Calculations on an N vacancy (charge +1; 3.4 Å into the GaN from the interface; nearest its centre are Ga at 1.9 Å, Ga at 1.9 Å and Ga at 2.0 Å) in a stack of SiO2 film on the GaN(1-100) substrate with PBEsol on HSE06 geometries (remark: atoms' shifts narrowly missed their lab check; one small model of the interface) yield a mean initial-state Ga 2p core-level shift (CLS) in binding energy due to the defect for 2 atoms at 1.9 Å from its centre of 0.84 eV, a defect-induced initial-state Ga 2p core-level shift for one atom 2.0 Å from the defect center of 0.94 eV, a defect-induced initial-state Ga 2p core-level shift for one atom 2.4 Å from the defect center of 1.23 eV, a defect-induced initial-state N 1s binding-energy shift averaged over 2 atoms 3.1 Å from the defect center (lower-valued of 2 site types at that distance) of 0.54 eV, a defect-induced initial-state N 1s binding-energy shift for one atom 3.1 Å from the defect center (higher-valued of 2 site types at that distance) of 0.62 eV and a defect-induced initial-state N 1s binding-energy shift averaged over 4 atoms 3.2 Å from the defect center (lower-valued of 2 site types at that distance) of 0.50 eV. Calculations on an O vacancy with 2 N in place of 2 O beside it (charge 0; 0.6 Å into the amorphous InGaZnO4 from the interface; nearest its centre are In at 1.5 Å, N at 1.8 Å and N at 1.8 Å) in a stack of Al2O3 on InGaZnO4 (both amorphous) with PBEsol on HSE06 geometries (remark: atoms' shifts narrowly missed their lab check; one small model of the interface; includes a wider rearrangement of the stack) yield a defect-induced initial-state Ga 2p core-level shift for one atom 3.7 Å from the defect center of -0.12 eV, a defect-induced initial-state O 1s core-level shift for one atom 3.7 Å from the defect center of -0.03 eV, a defect-induced initial-state O 1s core-level shift for one atom 4.1 Å from the defect center of 0.02 eV, a defect-induced initial-state O 1s core-level shift for one atom 4.2 Å from the defect center of 0.09 eV, a defect-induced initial-state O 1s core-level shift for one atom 4.3 Å from the defect center of 0.16 eV and a defect-induced initial-state O 1s core-level shift for one atom 4.4 Å from the defect center of -0.17 eV. Calculations on an As dangling bond (backed by two Ga and one Al) (charge +1; 1.0 Å into the GaAs from the interface; nearest its centre are As at 0.0 Å, As at 2.5 Å and Ga at 2.5 Å) in a stack of Al2O3 film on the As-terminated GaAs(001) substrate with PBEsol on HSE06 geometries (remark: atoms' shifts narrowly missed their lab check; one small model of the interface) yield a defect-induced initial-state Ga 2p core-level shift for one atom 4.0 Å from the defect center of 0.41 eV, a defect-induced initial-state Al 2p core-level shift for one atom 4.0 Å from the defect center of 0.18 eV and a defect-induced initial-state Al 2p core-level shift for one atom 4.1 Å from the defect center of 0.16 eV. With PBEsol on HSE06 geometries, we obtain for N on O's site with added H (charge 0; 0.9 Å into the amorphous In3GaZn2O8 from the interface; nearest its centre are H at 0.5 Å, N at 0.5 Å and Ga at 2.0 Å) in a stack of HfO2 on In3GaZn2O8 (both amorphous) (remark: atoms' shifts narrowly missed their lab check; one small model of the interface) a defect-induced initial-state Ga 2p core-level shift for one atom 2.0 Å from the defect center of 0.05 eV, a defect-induced initial-state Zn 2p core-level shift for one atom 2.1 Å from the defect center of 0.05 eV, a defect-induced initial-state Hf 4f core-level shift for one atom 2.4 Å from the defect center of 0.01 eV, a defect-induced initial-state O 1s core-level shift for one atom 2.5 Å from the defect center of -0.01 eV, a defect-induced initial-state O 1s core-level shift for one atom 2.6 Å from the defect center of -0.06 eV and a defect-induced initial-state O 1s core-level shift for one atom 2.9 Å from the defect center of 0.06 eV.